Compound & Space group & Case & Method & Remark & Electron affinity [eV] \\
\hline
α-HoSF & - & (100) face, film thickness 3.7 Å & r2SCAN meta-GGA & - & 5.39 \\
triclinic LiCdBO3 & P-1, no. 2 & (110) face, film thickness 8.8 Å & r2SCAN meta-GGA & - & 2.61 \\
BaSrSi & Pnma & (100) surface, 8.4 Å film & r2SCAN meta-GGA & - & 1.62 \\
In5GaP6 & C2 & (100) surface, 12.3 Å film & DFT (PBEsol) & - & 4.04 \\
orthorhombic LiO & Pnma, no. 62 & (001) face, film thickness 15.4 Å & r2SCAN meta-GGA & - & 2.06 \\
Pb3S2I2 & - & (110)-oriented slab, thickness: approx. 12 Å, indexing: ordered cell & HSEsol & - & 3.52 \\
CaYAgS3 & P21/m & (100) surface, 21.9 Å film & HSE06 hybrid DFT & - & 4.35 \\
orthorhombic TiVO4 & C222_1, no. 20 & (110) face, film thickness 9.2 Å & HSEsol & doubtful: the cells may differ in a second way, such as a distortion that only some of them made, so their differences needn't come from the stated change & 4.31 \\
monoclinic InGa4P4As & Cm, no. 8 & (010) face, film thickness 7.9 Å & SCAN+rVV10 & - & 4.06 \\
orthorhombic Al2NP & Pmc2_1, no. 26 & (110) face, film thickness 9.0 Å & HLE17 & - & 4.05 \\
triclinic NbReS4 & P-1, no. 2 & 2D slab, 1 layer thick & HSE06+D3(BJ) & doubtful: this k-mesh is coarse for a metal & 5.70 \\
Bi5Sb7 & - & (010)-oriented slab, ~13 Å thick ({11-20} of the parent hexagonal lattice) & DFT (PBEsol) & - & 4.23 \\
orthorhombic RaMg2S3 & Immm, no. 71 & (010) face, film thickness 5.2 Å & r2SCAN+D4 & - & 2.01 \\
monoclinic BaAs3 & P2_1/c, no. 14 & (010) face, film thickness 7.8 Å & DFT (PBEsol) & - & 3.76 \\
monoclinic ordered SnS1.2Se0.8 & C2/m, no. 12 & 2D slab, N = 2 layers & r2SCAN+D3(BJ)-ATM & - & 5.17 \\
tetragonal In2Ga2AlSb5 & I-4m2, no. 119 & (100) face, film thickness 8.9 Å & r2SCAN meta-GGA & - & 3.93 \\
pyrite-type FeTe2 & Pa-3, no. 205 & (001) face, film thickness 6.2 Å & r2SCAN+rVV10 & - & 4.45 \\
monoclinic ordered HfS1.5Te0.5 & C2/m, no. 12 & 2D slab, 1 layer thick & HSE06+D3 & - & 4.83 \\
tetragonal KGdTe4 & P4/nbm, no. 125 & (100) face, film thickness 10.1 Å & r2SCAN meta-GGA & - & 3.87 \\
tetragonal ordered Cs0.5Li0.5Cl & P4/nmm, no. 129 & (001) face, film thickness 9.4 Å & DFT (PBEsol) & - & 1.00 \\
cubic MgCuP & F-43m, no. 216 & (110) face, film thickness 6.1 Å & r2SCAN meta-GGA & - & 3.53 \\
trigonal GaAl3N2P2 & P3m1, no. 156 & (11-20) face, film thickness 3.5 Å & GAM & - & 2.87 \\
monoclinic Cd5SSe2Te2 & Cm, no. 8 & (010) face, film thickness 6.6 Å & mBEEF & - & 3.99 \\
AgGaS2 & Pmn21 & (100) surface, 5.8 Å film & MGGAC & - & 3.97 \\
MoSSe & - & 2D slab & HSE06 hybrid DFT & - & 3.92 \\
NaAlI4 & I-4 & (100) surface, 14.3 Å film & DFT (PBEsol) & - & 2.72 \\
CuF3 & - & neutral Cu vacancy in a sheet, cell size N_atoms = 32 & r2SCAN+D3(BJ)-ATM & - & 9.17 \\
trigonal Rb2YScS4 & P-3m1, no. 164 & (11-20) face, film thickness 5.9 Å & DFT-LDA & - & 2.78 \\
monoclinic HgPtCl6 & C2/m, no. 12 & 2D slab, N = 2 layers & DFT-LDA & - & 5.62 \\
KSnH & P21/m & (010) surface, 9.2 Å film & HLE16 & - & 3.00 \\
barite (BaSO4) & - & (001) face, film thickness 7.1 Å & DFT-LDA & - & 0.99 \\
CsAuS & Cmcm & (100) surface, 10.4 Å film & HISS & doubtful: the k-mesh, or the interpolation on it, may be too coarse & 1.71 \\